Task: estimate the r2SCAN result for tetragonal PdRh4Hf5 (P4/mmm).
Answer: wavelength of the reflectance dip 490 nm and reflectance at the dip 25 %

Task: estimate the r2SCAN result for Ti3Co2Sn3 (P-62m).
Answer: ħω_p 2.48 eV, r.m.s. Fermi speed 2.49 ×10⁵ m/s, ρλ 21.5 ×10⁻¹⁶ Ω m², smallest principal plasma frequency 2.38 eV, ωp,max 2.68 eV and ρλ along the most favorable axis 15.7 ×10⁻¹⁶ Ω m²